Simulation summary

1. amorphous Ga-Zn mixed oxide with a molar Ga-to-Zn ratio of 2:1, pristine structure: r2SCAN meta-GGA (remark: such values missed their lab check; a learned potential made the glass) mean absolute C_Q(¹⁷O), avg. of 8 quenched samples 4.76 MHz, minimum over 8 quenched structures of the average absolute quadrupolar coupling C_Q for ¹⁷O 4.62 MHz, maximum over 8 quenched structures of the average absolute quadrupolar coupling C_Q for ¹⁷O 4.89 MHz, 1σ of the mean absolute ¹⁷O C_Q over 8 quenched samples 0.09 MHz, mean size of the quadrupole coupling C_Q of ⁶⁷Zn, mean over 8 quenched samples 23.6 MHz, lowest average absolute ⁶⁷Zn quadrupole coupling constant C_Q of 8 quenched models 19.7 MHz
2. amorphous In-Ga mixed oxide with a molar In-to-Ga ratio of 2:1, 108 O atoms, pristine structure from quench run 8: r2SCAN meta-GGA (remark: such values missed their lab check; a learned potential made the glass) average magnitude of the ¹⁷O quadrupole coupling constant C_Q over all O atoms 3.40 MHz, mean absolute ¹⁷O quadrupolar coupling constant C_Q over the 43 sites coordinated by 3 metal atoms 4.67 MHz, mean absolute ¹⁷O quadrupolar coupling constant C_Q over the 64 sites coordinated by 4 metal atoms 2.58 MHz